| compound | space group | system | theory | conduction-band deformation potential [eV] |
|---|---|---|---|---|
| Ba2O8Pb3 | #12 | temperature: 900, bands: hse06, carriers: electrons, doping: 19 | strained cells' levels (r2SCAN, without spin-orbit coupling) | 3.0 |